1. amorphous Al3O3N network, one He atom, at one cell's lowest site, centred 2.26 Å from the nearest atom of the undisturbed glass, closest contact He to O 2.33 Å, at rest: r2SCAN+rVV10 (remark: a learned potential made the glass) He Bader charge -0.04 e, maximum host-atom displacement 0.11 Å, glass strain energy 0.04 eV
2. cubic W (tungsten) [Im-3m, No. 229], interstitial He diffusion, at the highest saddle for diffusion in three dimensions, He next to 3 W: r2SCAN Bader charge on He -0.20 e, volume of the He atom's Bader basin 3.2 Å³
3. amorphous GeS2 network, one He atom, at one cell's bottleneck, centred 2.25 Å from the nearest atom of the undisturbed glass, closest contact He to S 2.66 Å, at the transition state: r2SCAN+rVV10 (remark: a learned potential made the glass) He Bader charge -0.03 e, maximum host-atom displacement 0.46 Å, glass strain energy 0.12 eV
4. hydrogen-containing amorphous carbon (36 at.% H, cell formula C96H54), one He atom, at one cell's lowest site, centred 2.65 Å from the nearest atom of the undisturbed glass, closest contact He to H 2.65 Å, at rest: r2SCAN+rVV10 (remark: the glass is a bond-switching model) He Bader charge -0.01 e, maximum host-atom displacement 0.00 Å, glass strain energy 0.00 eV
5. amorphous HfO2 network, one He atom, at one cell's bottleneck, in a ring of 4 Hf and 4 O atoms, centred 1.2 Å from the nearest atom of the undisturbed glass, closest contact He to Hf 2.06 Å, at the transition state: r2SCAN+rVV10 (remark: a learned potential made the glass; bonds of the glass change) He Bader charge -0.04 e, maximum host-atom displacement 1.08 Å, glass strain energy 1.08 eV
6. amorphous Si-O-C network in which 9% of the atoms are C and none are H (model stoichiometry Si42C10O64), one He atom, at one cell's bottleneck, in a ring of 12 Si, 1 C and 11 O atoms, centred 2.86 Å from the nearest atom of the undisturbed glass, closest contact He to O 2.87 Å, at the transition state: r2SCAN+rVV10 (remark: the glass is a bond-switching model; the top is approximate, as no saddle converged) He Bader charge -0.01 e, maximum host-atom displacement 0.01 Å, glass strain energy 0.00 eV
7. amorphous InGaZnO4 network, one He atom, at one cell's lowest site, centred 2.2 Å from the nearest atom of the undisturbed glass, closest contact He to O 2.32 Å, at rest: r2SCAN+rVV10 (remark: a learned potential made the glass) He Bader charge -0.04 e, maximum host-atom displacement 0.13 Å, glass strain energy 0.04 eV
8. fluorosilicate glass (SiOF) with 7% F (modelled as Si36F8O68), one He atom, at one cell's bottleneck, in a ring of 11 Si and 11 O atoms, centred 2.21 Å from the nearest atom of the undisturbed glass, closest contact He to O 2.42 Å, at the transition state: r2SCAN+rVV10 (remark: the glass is a bond-switching model) He Bader charge -0.01 e, maximum host-atom displacement 0.23 Å, glass strain energy 0.04 eV
9. amorphous SiO2 network, one He atom, at one cell's lowest site, centred 3.23 Å from the nearest atom of the undisturbed glass, closest contact He to O 3.23 Å, at rest: r2SCAN+rVV10 (remark: a learned potential made the glass) He Bader charge 0.00 e, maximum host-atom displacement 0.02 Å, glass strain energy 0.00 eV
10. cubic RuAl (ruthenium aluminide) [Pm-3m, No. 221], He at an interstitial site (He(i)), most stable site, He next to 2 Ru and 4 Al: r2SCAN Bader charge on He -0.17 e, volume of the He atom's Bader basin 3.8 Å³
11. a-SiO2 (1 OH per 6 Si, Si36O75H6 supercell), one He atom, at one cell's bottleneck, centred 2.49 Å from the nearest atom of the undisturbed glass, closest contact He to O 2.55 Å, at the transition state: r2SCAN+rVV10 (remark: the glass is a bond-switching model) He Bader charge -0.01 e, maximum host-atom displacement 0.07 Å, glass strain energy 0.01 eV
12. amorphous Nb2O5 network, one He atom, at one cell's lowest site, centred 2.77 Å from the nearest atom of the undisturbed glass, closest contact He to O 2.80 Å, at rest: r2SCAN+rVV10 (remark: a learned potential made the glass) He Bader charge -0.01 e, maximum host-atom displacement 0.03 Å, glass strain energy 0.00 eV